Simulation summary

| compound | symmetry | case | method | remark | result |
|---|---|---|---|---|---|
| alpha-Sn | - | - | DFT-r2SCAN | - | density of states N(E) averaged over approximately EF ± 0.2 eV 0.031 states/eV per atom |
| Nb6MoW3 | Amm2 | - | r2SCAN+D3(BJ) | - | density of states N(E) averaged over approximately EF ± 0.2 eV 0.775 states/eV per atom |
| MgCdRh2N2 | P4/mmm, No. 123 | - | DFT-HSE06 | - | density of states N(E) averaged over approximately EF ± 0.2 eV 0.361 states/eV per atom; G_Hill 54.01 GPa; VRH-averaged elastic modulus E 143.9 GPa; single-crystal elastic constant C11 156.3 GPa; single-crystal elastic constant C12 67.48 GPa; single-crystal elastic constant C13 111.0 GPa |
| Zr2AgAl | P4/mmm | +1.5% uniaxial strain along [110] | DFT-HSE06 | doubtful: the average over energy may be far from the value at the Fermi level itself, and can even change the other way | density of states N(E) averaged over approximately EF ± 0.2 eV 0.603 states/eV per atom |
| InNi2Sn | P4/mmm, No. 123 | - | AM05 | - | density of states N(E) averaged over approximately EF ± 0.2 eV 0.327 states/eV per atom; avg. Fermi velocity vF 7.209 10⁵ m/s |
| La2TiNbGe2 | P-4m2, No. 115 | - | r2SCAN+D3(BJ)+SOC | - | density of states N(E) averaged over approximately EF ± 0.2 eV 0.888 states/eV per atom |
| Ti2S | P63/mmc, No. 194 | in the Ti2Se lattice | DFT-HSE06 | - | density of states N(E) averaged over approximately EF ± 0.2 eV 0.518 states/eV per atom |
| Sn2Si7C | R3m, No. 160 | under biaxial strain of -0.75% in the (0001) plane | DFT-r2SCAN | - | density of states N(E) averaged over approximately EF ± 0.2 eV 0.102 states/eV per atom; strain energy per atom 1.479 meV/atom; average in-plane stress (tensile positive) -1.461 GPa |
| Fe2PtPd | P4/mmm, No. 123 | +2.4% (001) biaxial strain, out-of-plane dimension fixed | DFT-HSE06 | - | density of states N(E) averaged over approximately EF ± 0.2 eV 0.374 states/eV per atom; spin polarisation near the Fermi level -58.38 %; largest local magnetic moment (spin contribution) 3.560 μB; strain energy per atom 10.95 meV/atom; average in-plane stress (tensile positive) 5.526 GPa |
| Zr2AuAl2 | P4/mbm, No. 127 | - | r2SCAN+rVV10 | - | density of states N(E) averaged over approximately EF ± 0.2 eV 0.314 states/eV per atom |
| TaFe2Rh | I4/mmm | on the lattice of CrFe2Rh | DFT-PBEsol | - | density of states N(E) averaged over approximately EF ± 0.2 eV 1.076 states/eV per atom; avg. Fermi velocity vF 3.091 10⁵ m/s; spin polarisation near the Fermi level -17.00 %; largest local magnetic moment (spin contribution) 0.752 μB |
| Zr3Cu4Ga2 | P-62m, No. 189 | - | DFT-HSE06 | - | density of states N(E) averaged over approximately EF ± 0.2 eV 0.340 states/eV per atom; G_Hill 70.10 GPa; VRH-averaged elastic modulus E 177.7 GPa; single-crystal elastic constant C11 206.6 GPa; single-crystal elastic constant C12 67.45 GPa; single-crystal elastic constant C13 104.5 GPa |
| ZrCuAg | P4/nmm | - | DFT-HSE06 | - | density of states N(E) averaged over approximately EF ± 0.2 eV 0.465 states/eV per atom |
| MgNb2Ni3 | P4/mmm | -1.6% biaxial strain in the (001) plane | HSEsol | - | density of states N(E) averaged over approximately EF ± 0.2 eV 0.398 states/eV per atom; strain energy per atom 6.538 meV/atom; average in-plane stress (tensile positive) -5.209 GPa |
| Si2CGe | Pmn21, No. 31 | -1.2% [010] uniaxial strain | GFN1-xTB (tight binding) | - | density of states N(E) averaged over approximately EF ± 0.2 eV 0.067 states/eV per atom; strain energy per atom 1.282 meV/atom; uniaxial tensile stress (negative in compression) -2.269 GPa |
| Mo2IrNi | Cmmm, No. 65 | - | DFT-r2SCAN | - | density of states N(E) averaged over approximately EF ± 0.2 eV 0.786 states/eV per atom; avg. Fermi velocity vF 4.022 10⁵ m/s; isotropically averaged Drude plasma energy 6.072 eV; mean ρ0 × λ over crystal directions 7.571 10⁻¹⁶ Ω m² |